Ra2CuO3 (Immm); r2SCAN+U; largest atomic magnetic moment 0.48 Bohr magnetons; net magnetization 0.00 T; energetic preference for ferromagnetism over the lowest-lying alternative ordering -118 meV per magnetic atom
MgNiMnF6 (P21/c); r2SCAN+U; largest atomic magnetic moment 4.25 Bohr magnetons; net magnetization 0.00 T; energetic preference for ferromagnetism over the lowest-lying alternative ordering -14 meV per magnetic atom
FeCoNi2 (P4/mmm); DFT-r2SCAN; largest atomic magnetic moment 3.04 Bohr magnetons; net magnetization 1.61 T; modulus of the electron spin polarization P(EF) 53 %; energetic preference for ferromagnetism over the lowest-lying alternative ordering 128 meV per magnetic atom
Fe2NiH (Immm); DFT-r2SCAN; largest atomic magnetic moment 2.73 Bohr magnetons; net magnetization 1.97 T; modulus of the electron spin polarization P(EF) 66 %; energetic preference for ferromagnetism over the lowest-lying alternative ordering 52 meV per magnetic atom
MnV5O12 (P2/c); r2SCAN+U; largest atomic magnetic moment 4.03 Bohr magnetons; net magnetization 0.52 T; energetic preference for ferromagnetism over the lowest-lying alternative ordering 9 meV per magnetic atom
TlPbBi2NiNb3O13 (P1); DFT-r2SCAN; largest atomic magnetic moment 1.64 Bohr magnetons; net magnetization 0.00 T; energetic preference for ferromagnetism over the lowest-lying alternative ordering -5 meV per magnetic atom
Ta4CrSi3 (I4/mcm); DFT-r2SCAN; largest atomic magnetic moment 1.95 Bohr magnetons; net magnetization 0.00 T; modulus of the electron spin polarization P(EF) 0.00 %; energetic preference for ferromagnetism over the lowest-lying alternative ordering -31 meV per magnetic atom
LiGdSiO4 (I-4); DFT-HSE06 (remark: the magnetic order is undecided); largest atomic magnetic moment 6.92 Bohr magnetons; net magnetization 1.04 T
Ca2FeMo3O12 (I41/a); r2SCAN+U; largest atomic magnetic moment 3.59 Bohr magnetons; net magnetization 0.00 T; energetic preference for ferromagnetism over the lowest-lying alternative ordering -2 meV per magnetic atom
MnCo7 (Fm-3m); DFT-r2SCAN; largest atomic magnetic moment 3.31 Bohr magnetons; net magnetization 2.07 T; modulus of the electron spin polarization P(EF) 56 %; energetic preference for ferromagnetism over the lowest-lying alternative ordering 125 meV per magnetic atom